[r2SCAN] La2AuGa (space group P21/m, No. 11): free-carrier plasma energy without interband screening = 2.45 eV, lowest principal unscreened plasma frequency = 2.21 eV, position of the lowest plasmon resonance = 12.14 eV, quasi-static Q_LSPR (−ε_1/ε_2) at 633 nm = 0.19, total solar absorptance of an opaque surface = 42 %, T_lum (film thickness 10 nm) = 30 %
[r²SCAN+U] MgCrP2O7 (space group P-1, No. 2): electron effective mass along b = 1.1 m₀, effective mass m_n* for electrons 18° away from [101] = 36 m₀